Computed values

r2SCAN gives the (001) surface plane of BaTeSe2 (C2/c, monoclinic) (d_slab = 7.2 Å) an electron affinity of 3.8 eV.

r2SCAN gives As_P (8-fold site) in Sc3P2 (Pnma, orthorhombic) (dopant: As, 12.5%) a lattice constant a of 6.969 Å, a lattice constant b of 3.791 Å, a lattice constant c of 14.45 Å, a mean distance from the doped site to its 8 nearest neighbours of 2.808 Å and a change in volume per atom of 0.984 %.

optB88-vdW gives a neutral O vacancy (next to 1 Nb and 2 Ni) in NiNbO4 (I41md) (36-atom cell) a net spin moment of the cell of 7.904 μB and a largest spin moment on one atom of 1.200 μB.

PET-MAD-S 1.6 (machine-learned potential) gives Te_Mg in MgAl2O4 spinel (Fd-3m, cubic) (substitution level 1/8) a substitution energy of 9.7 eV.

PBEsol predicts that N_i^{0} in Zr6TiC7 (R-3m, rhombohedral) (42-atom supercell) has a density of states within about 0.4 eV of the Fermi level of 0.217 states/eV per atom.

PBEsol predicts that Sc4PAsBiSb (Imma, orthorhombic) has a formation energy of -1.1 eV per atom.

MS0 predicts that the (110) surface plane of W5Mo (P4/mmm, tetragonal) (d_slab = 8.9 Å) has a calculated band gap of 0.0 eV.

r2SCAN+rVV10 gives MgPt8 (I4/mmm) a density of states within about 0.4 eV of the Fermi level of 0.933 states/eV per atom.

r2SCAN+D3(BJ) predicts that I_Se (site 4 of 4) in SnPtSe4 (P-3m1, trigonal) (substitution level 1/24) has a density of states within about 0.4 eV of the Fermi level of 0.183 states/eV per atom.

LDA gives Co2NiCu5 (Pmm2) a density of states within about 0.4 eV of the Fermi level of 0.825 states/eV per atom, a spin polarisation near the Fermi level of -40.76 % and a largest spin moment on one atom of 1.527 μB.

r2SCAN predicts that Cs_Ba (9-fold site) in Ba3SrPt2O9 (P-3m1, trigonal) (substitution level 1/6) has a substitution energy of 4.4 eV.

PBEsol gives La9Co2NiBi3 (P-3m1, trigonal) a density of states within about 0.4 eV of the Fermi level of 0.970 states/eV per atom and an energy of mixing from La3CoBi and La3NiBi in the Pm-3m structure of -1.974 meV/atom.